First-principles data

When O vacancy in Ba2CaMoO6 (Fm-3m) is calculated with r²SCAN with HSE06 band edges (remark: further charges may be stable; The perfect crystal gains by a distortion that a defect or a carrier set off in another calculation, so it is probably unstable at 0 K, and these numbers are for the undistorted form), the E(+2/+1) - E_VBM is 2.63 eV and the E_CBM - E(+2/+1) is 0.82 eV. When the (102) surface of KSn2Cl5 (I4/mcm) (ending in Sn over Cl) is calculated with r²SCAN+rVV10, the isotropic part of the surface stress tensor (positive for tension) is 0.1 N/m. When a (001) slab of AgCuIn2Se4 (I-4) (outermost layer a half layer of Se, subsurface CuIn and, on the other side, outermost layer a half layer of Se, subsurface AgIn) is calculated with r²SCAN+rVV10, the mean surface energy γ is 0.75 J m⁻² and the azimuthally averaged mean surface stress (tensile > 0) is 0.7 N/m. When a Dy_i center in rhombohedral DyOF is calculated with r²SCAN with HSE06 band edges, the non-4f unpaired-electron count for net charge +3 is 0.00, the non-4f unpaired-electron count for net charge +2 is 1, the non-4f unpaired-electron count for net charge +1 is 2, the non-4f unpaired-electron count for net charge 0 is 1 and the non-4f unpaired-electron count for net charge -1 is 0.00. We ran r2SCAN meta-GGA on a (100) slab of AgPd(SO4)2 (C2/m) (outermost layer O, subsurface O and S) and found that its isotropic part of the surface stress tensor (positive for tension) is 1.0 N/m. We ran r2SCAN meta-GGA on a (100) slab of rutile-type TaO2 (outermost layer O, subsurface Ta) and found that its isotropic part of the surface stress tensor (positive for tension) is -2.0 N/m. When Na on Er's site in NaErS2 (R-3m) is calculated with r²SCAN with HSE06 band edges, the ZPL energy for electron capture by the -1 charge state is 2.40 eV, the Franck–Condon shift for electron capture at charge -1 is 0.49 eV, the average phonon energy ⟨ħω⟩ for electron trapping at a defect of charge -1 is 25 meV, the lower limit of the Huang-Rhys parameter for electron capture at q = -1 is 19.2, the classical ΔEb for nonradiative electron capture at charge -1 is 1.88 eV and the vertical emission energy for radiative electron capture by the -1 state is 1.92 eV. When a Zr_Sb center in trigonal SbI3 is calculated with r²SCAN+rVV10 with HSE06 band edges, the PL band width W(300 K) for hole capture by the 0 state is 0.29 eV. We ran HSE06 hybrid DFT on O migration by the vacancy mechanism in ZnS (F-43m) (zinc-blende, on S's site, paired with a vacancy of S, charge +2) and found that its migration barrier for 3D percolation is 1.90 eV and its energy at the top of the highest solute-atom jump is 1.90 eV. We ran r2SCAN meta-GGA on a (-111) slab of CuB2S4O16 (P-1) (outermost layer 2 O, subsurface B) and found that its occupied surface-state level above the bulk VBM is 0.14 eV and its isotropic part of the surface stress tensor (positive for tension) is -0.1 N/m. We ran r2SCAN meta-GGA on the (010) surface of TiNbSbO6 (P-1) (ending in O over O and O, from the bulk band edges) and found that its ionisation energy is 7.34 eV. We ran r2SCAN meta-GGA on the (110) surface of Be3N2 (Ia-3) (ending in Be6N4 over Be2N, from the bulk band edges) and found that its ionisation energy is 5.36 eV.